| compound | system | functional | remark | result |
|---|---|---|---|---|
| V_O near the interface of HfO₂/SiO₂ on Si₀.₅Ge₀.₅(001) pseudomorphically strained to Si | 0.1 Å into the amorphous SiO2 from interface 1, the upper (001) face of Si0.5Ge0.5 against SiO2, at a site bonded to 2 Si, Fermi level at the VBM of Si0.5Ge0.5, against O2 molecules | HSE06 hybrid DFT | one site in one model; not converged with the cell's size; not checked against measurements | defect formation energy in charge state -2 8.15 eV |
| hexagonal wurtzite ZnO having Li on 8.33% of its cation sites and compensating vacancies on 4.17% of its O sites | fully relaxed, single Zn₄₄Li₄O₄₆ SQS | DFT-LDA | not checked against measurements | static dielectric constant perpendicular to c at fixed strain 8.84; low-frequency dielectric constant for E ∥ c, clamped cell 9.71 |
| w-indium nitride | O_{N}, defects of charge +1 at 1×10²⁰ cm⁻³, no scattering by free electrons or holes, mean over crystal directions | PBEsol (partly with r2SCAN force constants) + T-matrix and Boltzmann transport | the same calculation in r2SCAN missed its lab check on dopants that give free carriers; the defect's scattering is probably a little low; the host's gap nearly or wholly closes in this functional | phononic thermal conductivity kph at 200 K 149 W m-1 K-1; phononic thermal conductivity kph at 400 K 67.0 W m-1 K-1; phononic thermal conductivity kph at 600 K 41.7 W m-1 K-1 |
| RuO₄ adsorbed on Al-terminated RuAl(100) with 14.9 × 10¹⁴ atoms/cm² of predeposited Al | supercell area of 1.07 nm² | r2SCAN+rVV10//rev-vdW-DF2 | the same calculation in rev-vdW-DF2 missed its lab check on clean surfaces; the surface itself rearranges; an adsorbed state may be short-lived; it may split as it lands; the layer is metastable | adsorbate binding energy (negative = attractive) -10.45 eV; change in adsorption energy relative to the clean surface (positive = weaker binding) -2.16 eV |
| Ti(NH)Br₃* → TiBr₃* + NH* on N/Ti-terminated TiN(100) | - | r2SCAN+rVV10//rev-vdW-DF2 | this method puts whole depositions too far uphill | surface reaction energy ΔE, each adsorbate in its own cell 1.97 eV |
| gas-phase dissociation NMe2 → NMe + CH3 | parent molecule: dimethylaminyl radical | r2SCAN-D4//ωB97X-D3(BJ) | not checked against measurements | bond dissociation energy (BDE) at 0 K 2.87 eV |
| m-hafnium oxide | Ruᵢ, charge +2, spin 1, about Ci symmetry, nucleus: Ru with 4 O at 2.00 Å and 2 Hf at 2.56 to 2.57 Å, part of the defect and with the most spin | PBEsol on HSE06 geometries | transition-metal guests' couplings missed their lab check; the ground state is unsure; the orbital term is left out, and may be large | A_iso(¹⁰¹Ru) -69.0 MHz; axial component b of the ¹⁰¹Ru hyperfine tensor (A∥ = A_iso + 2b) 16.4 MHz |
| AlN (wurtzite), B content 16.7% of cation sites | (0001) film, εxx = εyy = -1%, single SQS cell (Al₄₀B₈N₄₈) | DFT-LDA | the same calculation in r2SCAN+rVV10 missed its lab check | ordinary component of the high-frequency dielectric tensor, E ⊥ c 4.57; optical dielectric constant along the c-axis 4.81 |